Simulation summary

The (110) face of AlAgPdHf (space group F-43m) (13.6 Å film) was studied in HSE (remark: doubtful: it includes the strain energy of another functional's geometry), where its specific surface energy equals 1.43 J/m^2.

Within GGA-PBEsol, the (100) face of CoMgGe (space group P4/nmm) (9.6 Å film) is found to have a specific surface energy of 1.52 J/m^2.

Within BLYP, the (100) surface of SrIr2Si2 (space group P4/nmm) (4.1 Å film) (remark: doubtful: it includes the strain energy of another functional's geometry) is found to have a specific surface energy of 0.95 J/m^2.

Within r²SCAN, the (100) face of SnTi3C (space group P4/mbm) (8.9 Å film) is found to have a specific surface energy of 2.07 J/m^2.

Within PET-OMat-S (machine-learned potential), the (10-10) face of HfMgAs2 (space group R-3m) (4.4 Å film) is found to have a specific surface energy of 0.82 J/m^2.

Within r²SCAN+rVV10, the (10-11) surface of Co2PtNi2 (space group R-3m) (6.7 Å film) (remark: doubtful: it includes the strain energy of another functional's geometry) is found to have a specific surface energy of 2.48 J/m^2.

Within r²SCAN+SOC, the (001) face of IrZr2P (space group P21/m) (7.1 Å film) (remark: doubtful: it includes the strain energy of another functional's geometry) is found to have a specific surface energy of 1.83 J/m^2.

The (100) face of Ag3AuLa3 (space group Imm2) (7.4 Å film) was studied in MACE-MPA-0 (machine-learned potential), where its specific surface energy equals 0.75 J/m^2.